GaIn₂As₃ (Imm2, no. 44) by PBEsol => mass density 5.528 g cm⁻³, mean distance to the closest neighbouring atom 2.514 angstrom, a 4.196 angstrom, cell length b 12.60 angstrom, c 5.955 angstrom, average distance from the As site to its 4 nearest neighbors 2.576 angstrom